Calculated properties

compound & symmetry & system & theory & remark & result \\
\hline
Nb5Rh & C2/m & - & MACE-MPA-0 (machine-learned potential) & - & atomic volume 17.4 Å3/atom \\
Pd$_{5}$Pt & P-62m, hexagonal & - & r2SCAN+SOC & - & near-Fermi-level density of states (DOS, window half-width ≈ 0.2 eV) 1.964 states/eV per atom \\
C4H20Cl6Ir2O6 & P-1 & at 4 GPa & HSE06+D3 & - & computed energy band gap 3.76 eV \\
MgAg$_{3}$ & Pmmn, orthorhombic & - & PET-MAD-S 1.6 (machine-learned potential) & - & compression modulus 74 GPa \\
FeGe$_{2}$ & C2/m, monoclinic & - & hybrid DFT (HSE06) & doubtful: it includes the strain energy of another functional's geometry & formation energy per atom 0.28 eV per atom \\
HgZn$_{3}$Se$_{4}$ & P-4m2, tetragonal & - & PBEsol+U & - & computed energy band gap 0.47 eV \\
Zr4CuIn3 & P4/mmm & - & SevenNet-0 (machine-learned potential) & - & atomic volume 21.3 Å3/atom \\
Cu$_{2}$Zn$_{2}$F$_{7}$ & C2/m, monoclinic & - & DFT-PBEsol & - & atomic volume 13.7 Å3/atom \\